DFT results

r²SCAN gives orthorhombic Sc2W3O12 a main component Vzz of the EFG tensor at Sc of 0.46 ×10²¹ V/m², an EFG asymmetry parameter η at the Sc site of 0.31, a Sc quadrupolar coupling magnitude of 2.45 MHz and a highest-frequency Sc NQR line of 0.519 MHz.
r²SCAN gives Nb7Mo5 (Cmmm, orthorhombic) an ε″ (interband, 3 eV) of 19 and an ε″ (interband, 5 eV) of 20.
r²SCAN gives PtAu2Zn7 (P3m1) a 5d-projected electron count per Pt site in the occupied bands of 9.4, a Pt 5d-band center vs. EF (occupied states) of -3.69 eV, a 5d-projected electron count per Au site in the occupied bands of 9.8, an Au 5d-band center vs. EF (occupied states) of -5.23 eV, a 3d-projected electron count per Zn site in the occupied bands of 10 and a Zn 3d-band center vs. EF (occupied states) of -7.56 eV.
r²SCAN predicts that Pt3Bi2S2 (I213) has a plasma frequency of 3.02 eV, a root-mean-square Fermi velocity of 6.20 ×10⁵ m/s and a figure of merit ρ0λ of 36.0 ×10⁻¹⁶ Ω m².
r²SCAN gives Sr3Pt8Sn (R3m) an interband ε2 averaged over 800–2500 nm of 34.
r²SCAN predicts that Cu2AuSn4 (R-3m, rhombohedral) has a DOS(EF) (with SOC) of 0.34 per eV per atom.
r²SCAN gives Fe4Co (C2/m, monoclinic) an ε″ (interband, 3 eV) of 16 and an ε″ (interband, 5 eV) of 6.0.
r2SCAN+rVV10 shifted to the HSE06 gap predicts that C16H32Cl2Ga2N2O2 (P-1, triclinic) has a refractive index extrapolated to infinite wavelength of 1.67, a clamped-ion dielectric permittivity ε(∞) of 2.80, a real part of the complex refractive index at 589 nm of 1.71, a double refraction at long wavelengths of 0.220, a birefringence at 589 nm of 0.275 and an Abbe value of 21.
HSE06 gives Rb5AgPoO2 (P4/mmm, tetragonal) a computed Eg (direct) of 2.30 eV, a computed band gap including spin-orbit coupling of 1.76 eV and a computed spin-orbit-corrected direct band-gap energy of 1.78 eV.
r²SCAN gives Ru5Al6 (Immm, orthorhombic) an average Bader volume of Ru of 24.1 Å3 and an average Bader volume of Al of 6.1 Å3.
r²SCAN predicts that LaNiSn (C2/m, monoclinic) has a ħω_p (intraband, unscreened) of 3.44 eV, a smallest principal Drude plasma energy ħω_p of 3.31 eV, a lowest bulk plasmon energy of 13.07 eV, a solar energy absorption of an opaque layer of 47 %, a light transmittance τv of a 10 nm layer of 29 % and a spectral width of the indefinite-permittivity range of 0.00 eV.
r²SCAN predicts that PdAgAl2 (Fm-3m, cubic) has an average Bader volume of Pd of 23.3 Å3, an average Bader volume of Ag of 20.5 Å3 and an average Bader volume of Al of 8.1 Å3.
r2SCAN+rVV10 predicts that Cs5PTe (P4/mmm, tetragonal) has a 5p-projected electron count per Cs site in the occupied bands of 6.0, an occupied Cs 5p band center relative to the valence band maximum of -10.31 eV, a 3p-projected electron count per P site in the occupied bands of 4.8, an occupied P 3p band center relative to the valence band maximum of -0.56 eV, a 5s-projected electron count per Te site in the occupied bands of 1.9 and an occupied Te 5s band center relative to the valence band maximum of -10.77 eV.
r²SCAN gives pyrite PtN2 a r²SCAN bandgap excluding SOC of 1.66 eV.
r²SCAN gives La4CoAg3 (P4/mmm, tetragonal) a net magnetization of 0.00 μB per atom.
r²SCAN gives Mg2IrPt (Fm-3m) (remark: metallic, and in good metals electrons carry most of the heat) a bulk modulus divided by modulus of rigidity of 1.95, a P-wave velocity VP of 4.56 km s⁻¹, a transverse elastic wave velocity vt of 2.52 km s⁻¹, a Debye velocity of 2.81 km s⁻¹, a Debye temp. of 339 K and a minimum lattice contribution to the thermal conductivity of 0.88 W/(m·K).